We ran PBEsol on the (001) surface of Au3Zr (space group Pmmn) and found that its surface energy is 1.47 J m⁻². When the (111) surface of Cu3Au-type Pt3Sc is calculated with PBEsol, the surface energy is 2.11 J m⁻². We ran r2SCAN on the (101) surface of Nb5B6 (space group Cmmm) and found that its surface energy is 3.03 J m⁻². We ran r2SCAN on the (10-1) surface of Ba3SrAg4 (space group Pm) and found that its surface energy is 0.48 J m⁻². We ran r2SCAN on the (010) surface of AlCu2Se3 (space group Cc) and found that its surface energy is 0.47 J m⁻². When the (01-12) surface of LaY (space group R3m) is calculated with r2SCAN, the surface energy is 0.87 J m⁻². When the (100) surface of Pt7Ti3 (space group C2/m) is calculated with r2SCAN, the surface energy is 2.02 J m⁻². When the (010) surface of MoHf15O32 (space group Cm) is calculated with r2SCAN, the surface energy is 1.47 J m⁻². When the (21-30) surface of Al3NiHf2 (space group P6_3/mmc) is calculated with r2SCAN, the surface energy is 2.03 J m⁻². We ran r²SCAN+rVV10 on the (11-28) surface of CdBr2 (space group P63mc) and found that its surface energy is 0.27 J m⁻². When the (11-20) surface of AlKSiO4 (space group P31c) is calculated with r²SCAN+rVV10, the surface energy is 1.64 J m⁻². We ran r2SCAN on the (021) surface of Cu4Al4MoO4(SO4)7 (space group Cm) and found that its surface energy is 0.54 J m⁻². When the (100) surface of In2ZnGeN4 (space group Pmn2_1) is calculated with r²SCAN+rVV10, the surface energy is 1.82 J m⁻². We ran r2SCAN on the (100) surface of Zn4SeS3 (space group P-43m) and found that its surface energy is 0.72 J m⁻². We ran r2SCAN on the (310) surface of Sr3BaO4 (space group Pm-3m) and found that its surface energy is 0.70 J m⁻². We ran r²SCAN+rVV10 on the (110) surface of ZnMgSi2As4 (space group I-4) and found that its surface energy is 0.86 J m⁻². When the (121) surface of MoRbSbO6 (space group Ima2) is calculated with r2SCAN, the surface energy is 0.89 J m⁻². We ran PBEsol on the (131) surface of AuTa5 (space group Cmmm) and found that its surface energy is 2.52 J m⁻². When the (210) surface of double perovskite Ba2NiMoO6 (space group Fm-3m) is calculated with r²SCAN+U, the surface energy is 1.14 J m⁻². When the (101) surface of Ruddlesden-Popper HfSr2O4 is calculated with r²SCAN+rVV10, the surface energy is 1.30 J m⁻². We ran r2SCAN on the (101) surface of IrTiZr (space group Imma) and found that its surface energy is 2.36 J m⁻². When the (112) surface of In8Cu7LiTe16 (space group I-4) is calculated with r2SCAN, the surface energy is 0.39 J m⁻². When the (111) surface of L21 SnZrPd2 is calculated with r2SCAN, the surface energy is 1.43 J m⁻². We ran r²SCAN+rVV10 on the (02-21) surface of Al3NiZr2 (space group R-3m) and found that its surface energy is 2.08 J m⁻². We ran r2SCAN on the (331) surface of rock-salt ZnSe and found that its surface energy is 0.13 J m⁻². Experiment gives ZnSe (F-43m) a surface energy of 0.6 J/m² ((110) face, fracture energy, fracture experiments). We ran r2SCAN on the (001) surface of Rb3Hg2Cl2F5 (space group I4/mmm) and found that its surface energy is 0.08 J m⁻². We ran r2SCAN on the (01-14) surface of Ti2ScN3 (space group P-3m1) and found that its surface energy is 1.40 J m⁻². When the (10-17) surface of Sc8C3N (space group R-3m) is calculated with r2SCAN, the surface energy is 1.70 J m⁻². When the (10-1) surface of CuGa3N20O56 (space group C2) is calculated with r²SCAN+rVV10, the surface energy is 0.23 J m⁻². When the (130) surface of TaTi5C3 (space group C2/m) is calculated with r2SCAN, the surface energy is 2.57 J m⁻². When the (01-1) surface of Cu8Li3 (space group P-1) is calculated with r2SCAN, the surface energy is 1.18 J m⁻². We ran r²SCAN+rVV10 on the (11-20) surface of ScSbSe3 (space group R3m) and found that its surface energy is 0.72 J m⁻².